DFT results

compound & symmetry & system & method & remark & dissolution energy of Mg with elemental bulk Mg and Co as reference states [eV] \\
\hline
CoSi2 & Fm-3m & Mg on Co's site & r2SCAN & not checked against measurements & 3.60 \\